First-principles data

When CoNi4 [I4/m] is calculated with LDA, the electronic density of states near the Fermi level (within about 0.2 eV) is 1.353 states/eV per atom, the DOS spin polarization near EF is -73.90 % and the highest spin magnetic moment among all atomic sites is 1.625 Bohr magnetons.
We ran PET-OMat-S (machine-learned potential) on Hf2CSi(11-20) [P6_3/mmc] (6.5 Å thick layer) and found that its surface energy γ is 1.84 J/m^2.